Simulation summary

Calculations on Ta-for-Ni substitution at the Σ5 (310)[001] symmetric tilt grain boundary in NiAl of CsCl type (substituted for the most compressed Ni atom, one solute atom per 0.78 nm² of grain boundary) with r2SCAN (remark: not checked against measurements) yield a segregation energy from a substitutional site in bulk NiAl (negative if bound) of -0.46 eV. With r2SCAN, we obtain for titanium substituting for aluminum at the coincidence interface of NiAl(110) with N-terminated wurtzite-type AlN(000-1) (solute replacing Al, d = 0.8 Å from the interface plane, solute density 1/0.93 nm⁻², coincidence cell 8:11, twist 12.4°, ε(AlN) = 3.7%, -2.7%) (remark: not checked against measurements; an idealized interface, with no sites tried inside the AlN) a segregation energy from a substitutional site in bulk NiAl (negative if bound) of -0.19 eV. Calculations on Cu substituting for Al at the coincidence interface of NiAl(110) with two sheets of graphene (substituting on the most open Al site, one solute atom per 1.04 nm², matched at 9:20 surface cells, rotated by 30°, graphene strained by 0.8% and -1.2%) with r2SCAN+rVV10 (remark: not checked against measurements; an idealized interface, with no sites tried inside the graphene) yield a segregation energy from a substitutional site in bulk NiAl (negative if bound) of 0.30 eV.